Q: What does HISS give for V2CPb (P63/mmc)?
A: The calculated energy gap is 0.00 eV.

Q: What does HISS give for the Ti-Al compound Ti5Al2 (C2/m, No. 12) (at 12 GPa)?
A: The calculated energy gap is 0.00 eV.

Task: estimate the DFT (PBEsol) result for tetragonal YNbO4 (I41/a, No. 88).
Answer: calculated energy gap 3.85 eV
Experiment gives YNbO4 (C2/c) an optical gap of 4.1 eV (absorbance spectrum).

Q: What does DFT-LDA give for Ba2MnO2Cl2 (I4/mmm, No. 139) (remark: not the ground state)?
A: The calculated energy gap is 0.00 eV.